BiTeU (P4/nmm), +2% biaxial strain in the (001) plane; HISS; calculated VBM–CBM gap 0.00 eV
Co3SiU2 (P6_3/mmc); LDA (VWN); density of electronic states g(E) within roughly 0.4 eV on either side of the Fermi level 1.581 states/eV per atom; max. atomic spin moment m_s 0.000 μB
Hg3SSe5Zn3 (P3m1); PET-MAD-S 1.6 (machine-learned potential); V/N 25.6 Å3/atom
LaCdGa (P63/mmc); r²SCAN; V/N 25.7 Å3/atom